First-principles data

Within optB88-vdW//rev-vdW-DF2, MoO₂I₂ adsorbed on Mo(321) already carrying 5.4 Al adatoms per square nanometre (1.11 nm² cell) (remark: the same calculation in rev-vdW-DF2 missed its lab check on clean surfaces; it may split as it lands; the clean surface was searched harder than the layer) is found to have an adsorption energy difference from the bare surface (positive if weaker) of 1.00 eV.

OH adsorbed on the MeCp-precovered Ir(211) surface (1.6 MeCp/nm²) (1.82 nm² cell) was studied in RPBE//rev-vdW-DF2 (remark: the same calculation in rev-vdW-DF2 missed its lab check on clean surfaces; the clean surface's cell may differ in width), where its adsorption energy difference from the bare surface (positive if weaker) equals 0.09 eV.